Calculated properties

Calculations on Ir$_{4}$Ni(10-11) surface (R-3m) (4.6 Å thick) with r²SCAN+rVV10 yield a DOS within ~0.2 eV of E$_{F}$ of 1.616 states/eV per atom.
Calculations on Co$_{2}$N$_{2}$Sr (I4/mcm) with optB88-vdW yield a calculated ε(lowest unoccupied) − ε(highest occupied) of 0.000 eV.